Simulation summary

[r²SCAN] bixbyite In2O3 [Ia-3], N on O's site, charge -1: off-centre shift of nitrogen relative to the lattice site = 0.02 Å